Simulation summary

CdI2-type stannic selenide, phosphorus replacing tin, 1 out of 9 / r2SCAN+D3(BJ) / lattice parameter a 3.788 Å / lattice parameter c 6.223 Å / doped-site bond distance d_avg, averaged over the 6 nearest neighbours 2.565 Å / change in average atomic volume -1.984 %
Ni3Si (space group Pm-3m) / LDA / density of states within about 0.4 eV of the Fermi energy 0.632 states/eV per atom
Co3Pt5 (110) (space group P4/mmm, #123), 7.6 Å thick layer / r²SCAN / WF 5.2 eV
Pb3CdSnTe5 (010) (space group Cm, #8), 6.7 Å thick layer / GGA-PBEsol / calculated smallest valence-to-conduction band gap at the same k-point 0.424 eV
Rh3Al (space group P4/mbm, #127), silver replacing rhodium (12-fold site), 1 out of 24 / AM05 / density of states within about 0.4 eV of the Fermi energy 0.865 states/eV per atom
ordered Mo0.5W0.5IrRh3Ni3 (space group I-42m, #121) / r²SCAN / density of states within about 0.4 eV of the Fermi energy 1.054 states/eV per atom / spin polarization P close to the Fermi level -21.46 % / largest local spin magnetic moment μ_spin 0.733 Bohr magnetons / alloy formation enthalpy from the P-4m2 parent compounds MoIrRh3Ni3 and WIrRh3Ni3 -9.633 meV/atom
divanadium pentoxide (V2O5) (space group P2_1/c, #14), ultrathin sheet, N = 2 layers / r2SCAN+D3(BJ) / ionization potential (IP) 9.1 eV
ordered Mg0.4Cd0.6S (space group I-4m2, #119) / r²SCAN / mean atomic volume 24 Å3/atom
BaScAsO5 (space group C2/c, #15), neutral interstitial barium, 32-atom host supercell / HSE / largest host-atom relaxation distance 1.485 Å
Fe5B2Si (space group I4/mcm, #140), beryllium replacing silicon, 1 out of 4 / r²SCAN / lattice parameter a 5.529 Å / lattice parameter c 10.18 Å / doped-site bond distance d_avg, averaged over the 10 nearest neighbours 2.349 Å / change in average atomic volume -1.265 %
Ga2Al5N7 (space group Imm2, #44), oxygen replacing nitrogen (site 2 of 4), x_O = 7.14% / LDA (remark: doubtful: the cells may differ in a second way, such as a distortion that only some of them made, so their differences needn't come from the stated change) / calculated widest DOS gap near the Fermi level EF 2.441 eV / calculated electronic gap between occupied and empty levels 0.000 eV
NbMo2S5Se (space group Cm), sheet, 2 layers / LDA / density of states within about 0.2 eV of the Fermi energy 0.345 states/eV per atom
MgTl2SnS4 (space group I-42m, #121) / HSE / lattice parameter a 7.950 Å / lattice parameter c 6.580 Å
SrNiCu2Ga4 (space group R-3m, #166) / BEEF-vdW / density of states within about 0.2 eV of the Fermi energy 0.356 states/eV per atom
TiCoGe (space group Pnma, #62) / r2SCAN+SOC / density of states within about 0.4 eV of the Fermi energy 0.704 states/eV per atom
CsH4AlO2F4 (space group C2/c, #15), neutral vacancy on the hydrogen sublattice (site 2 of 2), 24-atom host supercell / HSE (remark: doubtful: differences from other cells or methods may come from unequal k-meshes, smearings or other settings) / largest local spin magnetic moment μ_spin 0.430 Bohr magnetons
Ba4TiRu3O12 (space group R-3m, #166), potassium replacing barium (site 2 of 2), 1 out of 8 / r²SCAN / density of states within about 0.4 eV of the Fermi energy 0.284 states/eV per atom / spin polarization P close to the Fermi level -45.78 % / M_tot per cell 8.999 Bohr magnetons / largest local spin magnetic moment μ_spin 1.399 Bohr magnetons
MgSc2Pd3 (space group P4/mmm, #123), neutral vacancy on the scandium sublattice, 24-atom cell, μi = μi(pure element) / GGA-PBEsol (remark: doubtful) / formation energy E_f 2.8 eV
calcium dioxide (CaO2) (space group Immm, #71), (001) slab, 13.7 Å thick layer / optB88-vdW / specific surface energy 1.0 J/m^2
Sr3Mn2FeO9 (space group P3m1, #156), neutral vacancy on the manganese sublattice (site 1 of 2), 45-atom host supercell / HISS / M_tot per cell 7 Bohr magnetons / largest local spin magnetic moment μ_spin 2.869 Bohr magnetons
LaY2Ag6Al6 (space group Fmmm, #69) / TM (remark: doubtful: it includes the strain energy of another functional's geometry) / E_f -0.2 eV/atom
La2YRhPd2Sn3 (010) (space group Amm2, #38), 19.6 Å thick layer / r²SCAN / specific surface energy 1.1 J/m^2
ordered Zr2.5Ti0.5Zn2 (space group P4/mmm, #123), neutral vacancy on the zinc sublattice (site 1 of 2), 40-atom cell, μi = μi(pure element) / HSE (remark: doubtful: it includes the strain energy of another functional's geometry) / formation energy E_f 2.0 eV
Y2Ir3PdGa4 (space group C222, #21), cobalt replacing iridium (4-fold site), 1 out of 9 / GGA-PBEsol / ΔE_sub 0.7 eV
Ag8Zn2Ga (space group C2/m) / PET-OMat-S (machine-learned potential) / lowest q = 0 optical phonon frequency ν_opt (minus sign if imaginary) 38.45 cm⁻¹
RhAsSe (space group P213) / GGA-PBEsol / bulk elastic modulus 152 GPa
mitrofanovite Pt3Te4 (11-20), 6.0 Å thick layer / MS-B86bl / WF 4.6 eV
Rb2OsF6 (space group P-3m1, #164) / MS-B86bl / density of states within about 0.4 eV of the Fermi energy 0.388 states/eV per atom / spin polarization P close to the Fermi level -99.86 % / largest local spin magnetic moment μ_spin 1.601 Bohr magnetons
Pb3SSe2 (11-20) (space group P-3m1, #164), 8.5 Å thick layer / r²SCAN / avg. NN distance rNN 2.798 Å / distance between the top and bottom atomic planes of the slab 6.541 Å / closest atom–atom distance 2.734 Å
ordered In0.4Al0.6N (space group R3m, #160), neutral vacancy on the nitrogen sublattice (site 4 of 5), 40-atom cell, μi = μi(pure element) / LDA (remark: doubtful: it includes the strain energy of another functional's geometry) / formation energy E_f 5.0 eV
RbAuI4O12 (space group C2, #5), neutral gold on the iodine site (site 1 of 2), 36-atom host supercell / LDA / M_tot per cell 2.001 Bohr magnetons / largest local spin magnetic moment μ_spin 0.628 Bohr magnetons
SrZnAsF (space group P4/nmm), (100) surface, 4.1 Å film / HSE / electron affinity 2.9 eV